Simulation summary

Ru(10-15)-mediated conversion of Ru(cyclo[C(CH₂CH₂)CHCHCHCHCH])(1,3-CHD)* to Ru(1,3-CHD)* and cyclo[C(CH₂CH₂)CHCHCHCHCH]*, chd: 1,3-cyclohexadiene
functional: rev-vdW-DF2
remark: this method puts whole depositions too far uphill; a bond is so stretched that an adsorbate may be little more than its pieces
reaction energy relative to isolated adsorbed species, without coadsorbate interactions: -1.05 eV

W (110), bare, reaction SiMe(NMe2)3 → C7H20N3Si* + H* (by C-H scission; SiMe(NMe2)3 = tris(dimethylamino)(methyl)silane), slab cell with a surface area of 1.13 nm²
functional: rev-vdW-DF2//r2SCAN+rVV10
remark: not checked against measurements
E(adsorbed products) − E(separated reactants), with the surface annealed: -2.35 eV

SiBr₃I* → SiBr₂I* + Br* on the Si-terminated C54-TiSi₂(111) surface
functional: r2SCAN+rVV10//rev-vdW-DF2
remark: not checked against measurements
reaction energy relative to isolated adsorbed species, without coadsorbate interactions: -1.06 eV

wurtzite CoO(0001) with 5.7 bridging OH per nm² (a model of cobalt's native oxide), reaction OH* + AcOH → OAc* + H2O (AcOH = acetic acid), 1.40 nm² cell
functional: HSE06-D3(BJ)//r2SCAN+rVV10
remark: not checked against measurements
reaction energy before product desorption, relative to the separated reactants: -1.28 eV
ΔE, separated reactants → separated products: -0.98 eV
gaseous product desorption energy: 0.29 eV